{"compound": "Ca5As3", "space_group": "P63/mcm", "system": "(10-11) surface, ending in CaAs over Ca and, on the other side, ending in Ca over As", "method": "r2SCAN+rVV10", "mean surface energy [J/m²]": 0.92, "mean tensile surface stress averaged over directions [N/m]": -0.3}
{"compound": "kesterite Cu2ZnGeS4", "space_group": "I-4", "system": "(112) surface, ending in S (out of 4 S) over Cu2ZnGe and, on the other side, ending in 3 S (out of 4 S) over Cu2ZnGe", "method": "r2SCAN", "mean surface energy [J/m²]": 0.64, "mean tensile surface stress averaged over directions [N/m]": -0.2}
{"compound": "FeCoB", "space_group": "Fmmm", "system": "(010) face, top layer a half layer of Fe, then 2 B and, on the other side, top layer a half layer of Fe, then 2 Co", "method": "r2SCAN", "mean surface energy [J/m²]": 2.82, "mean tensile surface stress averaged over directions [N/m]": 3.1}
{"compound": "SrPdPtBi2", "space_group": "P2_1/m", "system": "(001) face, top layer a half layer of Sr, then Pd and, on the other side, top layer a half layer of Sr, then Bi", "method": "r2SCAN+rVV10", "mean surface energy [J/m²]": 0.99, "mean tensile surface stress averaged over directions [N/m]": 0.0}
{"compound": "dirubidium uranium hexafluoride", "space_group": "Cmcm", "system": "(021) face, top layer F, then Rb and 3 F and, on the other side, top layer F, then Rb and 2 F", "method": "r2SCAN+U", "mean surface energy [J/m²]": 0.26, "mean tensile surface stress averaged over directions [N/m]": 0.3}
{"compound": "Pr2Pd2In", "space_group": "P4/mbm", "system": "(100) surface, ending in In over Pd and, on the other side, ending in Pd over Pr", "method": "r2SCAN", "mean surface energy [J/m²]": 1.16, "mean tensile surface stress averaged over directions [N/m]": 0.3}
{"compound": "LaAuGe", "space_group": "P6_3mc", "system": "(10-12) face, top layer Au, then Ge and 2 La and, on the other side, top layer Ge, then Au and 2 La", "method": "r2SCAN", "mean surface energy [J/m²]": 0.99, "mean tensile surface stress averaged over directions [N/m]": 0.7}
{"compound": "HfTi2O", "space_group": "Cmmm", "system": "(110) surface, ending in Hf over Ti and, on the other side, ending in Ti over O", "method": "r2SCAN", "mean surface energy [J/m²]": 2.69, "mean tensile surface stress averaged over directions [N/m]": 1.4}
{"compound": "Fe3AlGe", "space_group": "R-3m", "system": "(0001) face, top layer 2 Ge, then Fe3Al and, on the other side, top layer Fe3Al, then Fe3Al", "method": "r2SCAN", "mean surface energy [J/m²]": 1.56, "mean tensile surface stress averaged over directions [N/m]": 1.4}
{"compound": "Sc2CoAl8", "space_group": "P4/mmm", "system": "(100) face, top layer Sc2CoAl3, then 5 Al and, on the other side, top layer 5 Al, then Sc2CoAl3", "method": "r2SCAN", "mean surface energy [J/m²]": 1.64, "mean tensile surface stress averaged over directions [N/m]": 1.6}
{"compound": "molybdenum tetraphosphide", "space_group": "C2/c", "system": "(010) face, top layer 2 P, then Mo and, on the other side, top layer 2 P, then 2 P", "method": "r2SCAN", "mean surface energy [J/m²]": 1.34, "mean tensile surface stress averaged over directions [N/m]": -0.2}
{"compound": "ScMg3Au2", "space_group": "Pmc21", "system": "(011) surface, ending in Mg over Au", "method": "r2SCAN", "mean surface energy [J/m²]": 1.07, "mean tensile surface stress averaged over directions [N/m]": 1.2}
{"compound": "Al2AsP", "space_group": "P-4m2", "system": "(100) face, top layer AlP, then AlAs and, on the other side, top layer AlAs, then AlP", "method": "r2SCAN", "mean surface energy [J/m²]": 0.93, "empty surface states below conduction bottom [eV]": 0.26, "mean tensile surface stress averaged over directions [N/m]": 0.6}
{"compound": "Ru2NbIn", "space_group": "Fm-3m", "system": "(111) face, top layer a half layer of Ru, then Nb and, on the other side, top layer a half layer of Ru, then In", "method": "r2SCAN", "mean surface energy [J/m²]": 2.76, "mean tensile surface stress averaged over directions [N/m]": 2.3}
{"compound": "YbNi2B2C", "space_group": "I4/mmm", "system": "(101) surface, ending in Ni over B and, on the other side, ending in Yb over Ni", "method": "r2SCAN", "mean surface energy [J/m²]": 2.33, "mean tensile surface stress averaged over directions [N/m]": 0.6}
{"compound": "W5Ge3", "space_group": "I4/mcm", "system": "(110) surface, ending in 2 Ge over W2Ge and, on the other side, ending in W2Ge over 2 W", "method": "r2SCAN", "mean surface energy [J/m²]": 1.67, "mean tensile surface stress averaged over directions [N/m]": 3.9}